PrFe4P12 (Im-3) / PBE0 / elastic tensor component C<sub>33</sub>: 354 GPa / elastic tensor component C<sub>44</sub>: 128 GPa / elastic tensor component C<sub>66</sub>: 128 GPa
sylvite (KCl) / PBE0 / Debye temperature: 234 K; vs experiment: Debye temperature 230 K (approximate)